DFT results

Q: What does r²SCAN+rVV10 give for the (110) surface plane of Ge1 In2 N4 Zn1 (I4̄)?
A: The surface energy σ is 2.6 J/m2.

Q: What does PBEsol, with the gap widened to HSE06's give for Rb₃Au₂Br (rubidium gold bromide) (I4/mmm)?
A: The optical dielectric constant ε_∞ with the gap opened to match HSE06 is 3.2 and the static dielectric constant with the band gap corrected to the HSE06 value is 6.4.

Q: What does r²SCAN give for As3 Lu3 Mg1 Te1 (I4̄3m)?
A: The G is 52 GPa and the elastic modulus (E) is 127 GPa.

Task: estimate the HSEsol result for NaBi4Mg2O4F9 (Cmc21).
Answer: atomic volume 13 A^3/atom

Q: What does r²SCAN+rVV10 give for rock-salt magnesium selenide?
A: The enthalpy of formation is -1.5 eV atom⁻¹.
As measured, it has a formation enthalpy of -1.411 eV/atom (rocksalt, 298 K).

Task: estimate the r²SCAN+rVV10 result for F4 Nb3 O5 (C2/m).
Answer: G 65 GPa and elastic modulus (E) 167 GPa

Task: estimate the Boltzmann equation in PET-OMAD, on a structure that the potential relaxed and DFT didn't result for Cu₃Au₃Nb₂Se₈ (copper gold niobium selenide) (R3m) (temperature: 300).
Answer: wave-like tunneling fraction of κ_L at 300 K from the Boltzmann transport equation with a machine learning potential 20.19 %, relative weight of the four-phonon channel in the scattering of phonons that carry heat, from MLIP-based Boltzmann transport at 300 K 25.4 %, phonon MFP at 50% of cumulative κ_L at 300 K from the Boltzmann transport equation with an MLIP 9.2 nm, lattice contribution to the a-axis thermal conductivity at 300 K (MLFF + BTE) 0.46 W m⁻¹ K⁻¹, b-axis lattice thermal conductivity at 300 K (machine-learned interatomic potential, phonon BTE) 0.46 W m⁻¹ K⁻¹ and κ_L,c(300 K) from MLIP + phonon BTE 0.53 W m⁻¹ K⁻¹

Q: What does r²SCAN+rVV10 give for Ho₄Sb₃ (holmium antimonide) (I4̄3d) (remark: 4f moments left out)?
A: The net spin moment is 0.0 μB per atom.